First-principles data

Task: estimate the PBEsol ΔSCF on r2SCAN+rVV10 geometries result for a surface Zr atom (bonded to 6 O, and to O of the adsorbate; 1.5 Å below the adsorbate-free surface's top heavy atom; one of 2 alike) beside intact adsorbed RuO4 on (-111)-oriented monoclinic ZrO₂ after surface hydroxylation (4.5 × 10¹⁴ OH/cm² in bridging sites) (surface concentration Γ = 0.75 nm⁻²) (remark: its lab check passed, but had no case like this; a bond of the surface opens; less sure for a transition metal in a compound).
Answer: ΔEB(Zr 3d5/2) relative to the substrate line -0.02 eV